Q: What does DD-PBE0 on HSE06 geometries give for the N(O)-H(i) associate in c-In2O3 (charge +1, spin 1/2, about C1 symmetry, nucleus: In with 5 O at 2.15 to 2.23 Å and 1 N at 2.19 Å, 2.19 Å from the atom with the most spin) (remark: this charge is never the stable one; the isotropic part lacks core polarization)?
A: The isotropic ¹¹⁵In hyperfine coupling a is -161 MHz and the axial ¹¹⁵In hyperfine coupling b (A∥ = a + 2b) is -0.84 MHz.

Task: estimate the HSE06 hybrid DFT result for the point defect Ir(Ga) in InGaZnO4 (space group P2/m, no. 10) (Ga and Zn ordered in rows, charge +3, spin 1/2, about Cs symmetry, nucleus: In with 6 O at 2.15 to 2.23 Å, 4.87 Å from the atom with the most spin) (remark: the isotropic part lacks core polarization).
Answer: isotropic ¹¹⁵In hyperfine coupling a -12.8 MHz and axial ¹¹⁵In hyperfine coupling b (A∥ = a + 2b) -0.17 MHz